Simulation summary

Formula  Space group  Method  Ru orbital moment for magnetization along the b axis [Bohr magnetons]  Ruthenium orbital moment m_orb for S ∥ a [Bohr magnetons]
NbCoRu2  No. 123  r2SCAN with spin–orbit coupling  0.014  0.012